First-principles data

BeNi2BaGe [Pnma] by r2SCAN+rVV10 → ΔH_f -0.30 eV atom⁻¹
GaLuI [P-3m1] by r2SCAN+rVV10 → ΔH_f -1.09 eV atom⁻¹
ZnK2I4 [P21/m] by r2SCAN+rVV10 → ΔH_f -1.26 eV atom⁻¹
LaTiBO5 [P31] by DFT-r2SCAN → ΔH_f -3.28 eV atom⁻¹
NbAlRb2O5 [P-6m2] by DFT-r2SCAN → ΔH_f -2.71 eV atom⁻¹
SnAgSe2 [R-3m] by r2SCAN+rVV10 → ΔH_f -0.36 eV atom⁻¹ [lab value: SnAgSe2 (Fm-3m): formation enthalpy = -124.9 kJ/mol (298 K, saturated solid solution based on SnAgSe2, extrapolated from 210-310 C, galvanic cell EMF)]
CuCl [I41/a] by DFT-r2SCAN → ΔH_f -0.54 eV atom⁻¹ [lab value: CuCl (F-43m): formation enthalpy = -32.5 kcal/mol, or -0.705 eV/atom (298 K)]
Zr4Hf5C [P63/mmc] by DFT-r2SCAN → ΔH_f -0.16 eV atom⁻¹
Cs2SbBr6 [Fm-3m] by DFT-r2SCAN → ΔH_f -1.32 eV atom⁻¹ [lab value: Cs2SbBr6 (I41/amd): formation enthalpy = -268.3 kcal/mol (298 K)]
HfKAsTe [R3m] by DFT-PBE → ΔH_f -0.88 eV atom⁻¹
columbite Nb2NiO6 by r2SCAN+U → ΔH_f -2.65 eV atom⁻¹
TiZnLi2O4 [I-4] by DFT-HSE06 → ΔH_f -2.42 eV atom⁻¹
VTi2BN2 [Cmcm], no spin by DFT-PBE → ΔH_f -1.43 eV atom⁻¹
Tl3SbTeSe2 [Cm] by r2SCAN+rVV10 → ΔH_f -0.35 eV atom⁻¹
CaMn2F6 [P-3m1] by r2SCAN+U → ΔH_f -3.36 eV atom⁻¹
Cs2In2IBr5 [I4] by r2SCAN+rVV10 → ΔH_f -1.36 eV atom⁻¹
BeH5B [I212121] by DFT-r2SCAN → ΔH_f -0.10 eV atom⁻¹
TiNaCsO3 [Cmcm] by DFT-HSE06 → ΔH_f -2.49 eV atom⁻¹
Pt3CuO6 [Cmmm] by r2SCAN+rVV10 → ΔH_f -0.69 eV atom⁻¹
Lu2YZrN4 [P4/mmm] by DFT-r2SCAN → ΔH_f -2.01 eV atom⁻¹
Mn3Na2F12 [R-3] by r2SCAN+U → ΔH_f -2.79 eV atom⁻¹
AlI2Br [C2/m] by r2SCAN+D4 → ΔH_f -0.90 eV atom⁻¹
Be5Ni5P [R3m] by DFT-r2SCAN → ΔH_f -0.35 eV atom⁻¹
FeCsSe2 [C2/m] by r2SCAN+rVV10 → ΔH_f -0.98 eV atom⁻¹